compound, space group, system, theory, remark, isotropic ⁴⁷Ti hyperfine coupling a [MHz], axial ⁴⁷Ti hyperfine coupling b (A∥ = a + 2b) [MHz]
anatase titania, #141, "Ni at the Ti position (Ni_Ti), charge +2, spin 1, about C2 symmetry, nucleus: Ti with 6 O at 1.87 to 2.37 Å, 2.37 Å from the atom with the most spin, mean of 2 alike", PBEsol on HSE06 geometries, "hardly checked against measurements for such a metal; a lower, rearranged state exists", 0.70, -0.04